DFT results

PtGeO2 (space group #99)
functional: rev-vdW-DF2
calculated lowest direct band-gap energy E_dir: 0.935 eV

In2Ga2SSe3 (space group #156)
functional: DFT-LDA
calculated lowest direct band-gap energy E_dir: 0.551 eV

InGaSeTe (space group #160), +1% isotropic strain within the (0001) plane
functional: DFT-LDA
calculated lowest direct band-gap energy E_dir: 0.196 eV

CsPbFBr2 (space group #123), ε = -2.25% along [110], all other strain components zero
functional: PBE0@PBE
calculated lowest direct band-gap energy E_dir: 2.872 eV

AlBN2 (space group #51)
functional: HSE06@PBE
calculated lowest direct band-gap energy E_dir: 4.017 eV

Zn2GaSc3O8 (space group #8), at the lattice parameters of Zn2GaAl3O8
functional: DFT-LDA
calculated lowest direct band-gap energy E_dir: 3.041 eV

CoNiF4 (space group #14), uniaxial [010] strain of -2.25%
functional: DFT (PBEsol)
calculated lowest direct band-gap energy E_dir: 0.400 eV

WMoO6, sheet
functional: HSE06 hybrid DFT
calculated lowest direct band-gap energy E_dir: 3.354 eV